Task: estimate the PBE+D3 result for GaAl₃La₄O₁₂ (space group R-3, no. 148) (remark: doubtful: it includes the strain energy of another functional's geometry).
Answer: mixing energy relative to LaGaO₃ and LaAlO₃ in the R-3c structure 5.107 meV/atom

Q: What does PBE+D3(BJ) give for La4AlGa3O12 (space group R-3) (remark: doubtful: it includes the strain energy of another functional's geometry)?
A: The mixing energy relative to LaGaO₃ and LaAlO₃ in the R-3c structure is 4.246 meV/atom.